r2SCAN+rVV10, for the best-conducting or the mean polarisation gives Ta3N4 in I4/mmm (remark: above a zero of ε1 at 2.78 eV that is too damped to count) an Epl of the lowest plasmon mode (best-conducting or average polarization) of 17.29 eV.
r2SCAN predicts that Be3BAs4 in I-42m has an E_f of 0.03 eV/atom.
PBEsol gives the (001) Ti5Sn2H8 surface in P4/mmm a surface formation energy of 0.88 J m-2.
HSE06 predicts that In2(PO4)F in Pna2_1 has a calculated VBM–CBM gap of 3.59 eV.
r2SCAN with the gap of HSE06, with independent particles predicts that 3R-WSe2 has an extinction coefficient κ of the film at a wavelength of 365 nm of 1.89 and a film n at 365 nm of 3.97.
r2SCAN gives the (0001) MgBeMn2Ga4Mo3O16 surface in P3m1 (remark: may be polar) a surface formation energy of 1.24 J m-2.
r2SCAN+rVV10 gives the (01-2) SmHgW2O8 surface in P-1 a surface formation energy of 0.52 J m-2.
r2SCANh predicts that KLiSn2Te3 in Pmn2_1 has an E_f of -0.68 eV/atom.